Simulation summary

amorphous Ga46Zn34Sn20 oxide by r2SCAN+rVV10 (remark: a learned potential made the glass) -> mass density 5.576 g/cm^3, elastic modulus 102 GPa, mean number of nearest neighbours around a cation 4.69, mean bond length ⟨d⟩ 1.960 Å, formation energy E_f -1.81 eV atom⁻¹
amorphous aluminum silicon oxide (Al0.53Si0.47O1.735) by r2SCAN+rVV10 (remark: a learned potential made the glass) -> mass density 2.658 g/cm^3, elastic modulus 96.4 GPa, mean number of nearest neighbours around a cation 4.19, mean bond length ⟨d⟩ 1.719 Å, formation energy E_f -3.05 eV atom⁻¹
amorphous Si55Ca18Mg18Al9 oxynitride with 15% N by r2SCAN+rVV10 (remark: a learned potential made the glass) -> mass density 2.835 g/cm^3, elastic modulus 99.8 GPa, mean number of nearest neighbours around a cation 4.61, mean bond length ⟨d⟩ 1.933 Å, formation energy E_f -2.79 eV atom⁻¹
amorphous gallium tin tungsten oxide (Ga0.66Sn0.25W0.09O1.76) by r2SCAN+rVV10 (remark: a learned potential made the glass) -> mass density 5.827 g/cm^3, elastic modulus 108 GPa, mean number of nearest neighbours around a cation 5.02, mean bond length ⟨d⟩ 1.943 Å, formation energy E_f -1.95 eV atom⁻¹
amorphous Hf65La35 oxynitride with 6% N by r2SCAN+rVV10 (remark: a learned potential made the glass) -> mass density 8.119 g/cm^3, elastic modulus 111 GPa, mean number of nearest neighbours around a cation 6.40, mean bond length ⟨d⟩ 2.259 Å, formation energy E_f -3.62 eV atom⁻¹
amorphous Sn75Mg17Ga8 oxide by r2SCAN+rVV10 (remark: a learned potential made the glass) -> mass density 6.082 g/cm^3, elastic modulus 125 GPa, mean number of nearest neighbours around a cation 5.65, mean bond length ⟨d⟩ 2.052 Å, formation energy E_f -1.92 eV atom⁻¹
amorphous tin indium aluminum oxide (Sn0.58In0.36Al0.06O1.79) by r2SCAN+rVV10 (remark: a learned potential made the glass) -> mass density 6.535 g/cm^3, elastic modulus 120 GPa, mean number of nearest neighbours around a cation 5.81, mean bond length ⟨d⟩ 2.088 Å, formation energy E_f -1.84 eV atom⁻¹
amorphous ZTO (Sn:Zn = 61:39) by r2SCAN+rVV10 (remark: a learned potential made the glass) -> mass density 6.366 g/cm^3, elastic modulus 119 GPa, mean number of nearest neighbours around a cation 5.39, mean bond length ⟨d⟩ 2.049 Å, formation energy E_f -1.70 eV atom⁻¹